AlN with dual cation substitution by Ca (16.7%) and Ti (16.7%) in the layered-hexagonal (h-BN-type) phase, layers held planar, clamped to the wurtzite phase's (0001) plane at 0% biaxial strain, one quasi-random Al32Ca8Ti8N48 cell; GGA-PBEsol (remark: not checked against measurements); lattice constant a 3.255 Å; lattice constant c 4.516 Å
Ti5Si3 (P63/mcm), Mn5Si3-type structure; r²SCAN; lattice constant a 7.446 Å; lattice constant c 5.111 Å; vs experimental value: a = 7.47 Å (hP16)
(Li, Ta)-codoped w-GaN with Li on 16.7% and Ta on 16.7% of cation sites, stress-free, one quasi-random Ga32Li8Ta8N48 cell; r²SCAN (remark: not checked against measurements); lattice constant a 3.265 Å; lattice constant c 5.142 Å
Ca/Ti co-doped zinc-blende Al0.67Sc0.33N (2.08% Ca and 2.08% Ti, as fractions of cation sites), stress-free, one quasi-random Al30Sc16TiCaN48 cell; GGA-PBEsol (remark: not checked against measurements); lattice constant a 4.554 Å
LaCu2Si2 (I4/mmm); GGA-PBEsol; lattice constant a 4.1073 Å; lattice constant c 9.8252 Å; vs experimental value: a = 4.152, c = 9.932 Å (ThCr2Si2 type, powder, 300 K, X-ray diffraction)
AlN with dual cation substitution by Sr (8.33%) and Hf (8.33%) in the layered-hexagonal (h-BN-type) phase, layers held planar, stress-free, one quasi-random Al40Sr4Hf4N48 cell; r²SCAN (remark: not checked against measurements); lattice constant a 3.409 Å; lattice constant c 4.352 Å
(111)-stacked superlattice of perovskite-structured CaTiO3 and CaZrO3, 2 and 2 cation planes in turn, stress-free, space group Pc, pseudocubic axes a ≤ b ≤ c; GGA-PBEsol (remark: not checked against measurements); lattice constant a 3.891 Å; lattice constant b 3.906 Å; lattice constant c 3.906 Å; volume per formula unit 59.32 Å³; mean bond angle at the anions that join octahedra 149.0 degrees; largest deviation of a cell angle from 90° 1.6 degrees
layered hexagonal (held flat) ZnO with Li on 8.33% of the cation sites and Sc on 8.33% of the cation sites, stress-free, one quasi-random Zn40Li4Sc4O48 cell; GGA-PBEsol (remark: not checked against measurements); lattice constant a 3.422 Å; lattice constant c 4.475 Å
(Nd, Al) co-substituted perovskite BaTiO3 (2 Nd on Ba sites and 2 Al on Ti sites per 8 formula units), one quasi-random cell, stress-free, space group Cm, pseudocubic axes a ≤ b ≤ c; r2SCAN+rVV10 (remark: not checked against measurements); lattice constant a 3.929 Å; lattice constant b 3.938 Å; lattice constant c 3.938 Å; volume per formula unit 60.93 Å³; mean bond angle at the anions that join octahedra 175.0 degrees
Hf0.5Zr0.5O2:Pr (Pca2₁, 6.25% cation-site substitution, 1.56% of O sites vacant for charge balance), stress-free, one quasi-random Hf15Zr15Pr2O63 cell; LDA (remark: not checked against measurements); lattice constant a 5.222 Å; lattice constant b 5.020 Å; lattice constant c 5.053 Å
Be/Si co-doped zinc-blende AlN (25% Be and 25% Si, as fractions of cation sites), stress-free, one quasi-random Al24Be12Si12N48 cell; r2SCAN+rVV10 (remark: not checked against measurements); lattice constant a 4.223 Å
polar orthorhombic (Pca21) HfO2 with Sr on 3.12% of the cation sites and Nb on 6.25% of the cation sites, stress-free, one quasi-random Hf29Nb2SrO64 cell; HSE06 (remark: not checked against measurements); lattice constant a 5.257 Å; lattice constant b 5.041 Å; lattice constant c 5.072 Å
layered hexagonal Zn0.67Mg0.33O with Al donors on 8.33% of the cation sublattice and compensating metal-site vacancies on 4.17% of it, flat layers imposed, stress-free, one quasi-random Zn26Mg16Al4O48 cell; LDA (remark: not checked against measurements); lattice constant a 3.379 Å; lattice constant c 4.275 Å
periodically repeated stack of (100)-oriented TiO2 and ZrO2 layers on a common anatase lattice, 3 and 1 cation planes in turn, stress-free, space group P21/m, the ideal anatase cell's axes; r2SCAN+rVV10 (remark: not checked against measurements); lattice constant a 3.818 Å; lattice constant b 3.827 Å; lattice constant c 9.895 Å; volume per formula unit 36.14 Å³; largest deviation of a cell angle from 90° 1.3 degrees
Be/Sn co-doped zinc-blende GaN (12.5% Be and 12.5% Sn, as fractions of cation sites), stress-free, one quasi-random Ga36Be6Sn6N48 cell; r²SCAN (remark: not checked against measurements); lattice constant a 4.494 Å
AlN with dual cation substitution by Zn (16.7%) and Hf (16.7%) in the layered-hexagonal (h-BN-type) phase, layers held planar, clamped to the wurtzite phase's (0001) plane at 0% biaxial strain, one quasi-random Al32Zn8Hf8N48 cell; GGA-PBEsol (remark: not checked against measurements); lattice constant a 3.219 Å; lattice constant c 4.602 Å
perovskite cell of 8 BaTiO3 units with 1 of its titanium atoms replaced by carbon, stress-free, space group R3m, pseudocubic axes a ≤ b ≤ c; LDA (remark: not checked against measurements; functionals give different forms of the perovskite cell); lattice constant a 3.961 Å; lattice constant b 3.961 Å; lattice constant c 3.961 Å; volume per formula unit 62.12 Å³; mean bond angle at the anions that join octahedra 169.0 degrees; largest deviation of a cell angle from 90° 0.6 degrees